DFT results

BiSbSeTe<sub>2</sub>, two-dimensional crystal, +2% biaxial strain in its plane; PET-MAD-S 1.6 (machine-learned potential); frequency of the lowest Γ-point optical mode (negative values denote imaginary frequencies) 36.06 cm-1